DFT results

- In3Pd2RhMg3 (P-62m, #189): r²SCAN atomic volume 18.5 A^3/atom
- Al6Sr4O12S (I-43m, #217): r2SCAN shifted to the HSE06 gap long-wavelength limit of the optical refractive index n∞ 1.64, optical dielectric constant 2.68, refractive index at 589 nm 1.66, Abbe number 36, optical absorption edge at 1 μm⁻¹ (direct transitions only) 4.49 eV, computed optical absorption onset relative to Eg 0.04 eV
- V4SiAs2 (I4/mcm, #140): r²SCAN (remark: metallic, and in good metals electrons carry most of the heat) bulk-to-shear modulus ratio 1.19, longitudinal elastic wave velocity (vl) 6.16 km s⁻¹, transverse speed of sound 3.87 km s⁻¹, average acoustic velocity 4.26 km s⁻¹, Debye temperature TD 518 K, minimum lattice thermal conductivity κ_min 1.3 W/(m K)
- BiHfTe (R-3m): r2SCAN+rVV10 centre of gravity of the occupied Te 5s states with respect to the Fermi energy -11.26 eV, tellurium 5p occupation number per atom 4.3, centre of gravity of the occupied Te 5p states with respect to the Fermi energy -2.87 eV
- SCl3AsF6 (P2_12_12_1, #19): r2SCAN+rVV10 shifted to the HSE06 gap optical absorption edge at 1 μm⁻¹ (direct transitions only) 5.25 eV, computed optical absorption onset relative to Eg 0.04 eV, optical absorption edge at 10 μm⁻¹ (direct transitions only) 5.72 eV, direct-transition absorption coefficient α(589 nm) 0.00 per μm, ideal solar cell efficiency for a 0.5 μm thick absorber with direct absorption only 0.0 %
- Cs3PuNb2O8 (P-3m1): r2SCAN shifted to the HSE06 gap long-wavelength limit of the optical refractive index n∞ 1.78, optical dielectric constant 3.17, refractive index at 589 nm 1.81, optical anisotropy Δn in the long-wavelength limit 0.018, Δn at 589 nm 0.017, Abbe number 39
- Ba2Ru3O10 (C2/m): HSE06 computed Eg^dir 1.42 eV
- KCdBe2F8 (C2/m): r²SCAN mean net atomic charge of K from Bader analysis 0.93 e, mean net atomic charge of Cd from Bader analysis 1.55 e, mean net atomic charge of Be from Bader analysis 1.78 e, mean net atomic charge of F from Bader analysis -0.76 e